{"compound": "Pt3AgIn2", "space_group": "P4/mmm", "method": "HSE06", "calculated band gap [eV]": 0.0}
{"compound": "ruthenium tetracarbonyl", "space_group": "Ibam", "method": "HSE06", "calculated band gap [eV]": 3.0}